Calculated properties

transition-state theory on optB88-vdW//r2SCAN+rVV10 predicts that H2 adsorbed on a full inhibitor layer of butanoic acid (bound by nPrCOOH + OH* → C4H7O2* + H2O; 0.7 per nm²) on methyl-functionalized amorphous SiO₂ (model of SiOCH) with 2.8 Si-CH₃/nm² and 1.4 OH/nm² (1.45 nm² cell) (remark: r2SCAN+rVV10 missed its lab check on layers' densities and losses; one patch of a glass that a learned potential made; the slab may have a lower form) has an Arrhenius activation energy for molecular desorption (250 °C) of 0.07 eV, a log10 of the molecular desorption rate constant in s⁻¹ at 150 °C of 11.3, a log10 of the molecular desorption rate constant in s⁻¹ at 250 °C of 11.5, a log10 of the molecular desorption rate constant in s⁻¹ at 350 °C of 11.6 and a log10 of the molecular desorption rate constant in s⁻¹ at 450 °C of 11.7.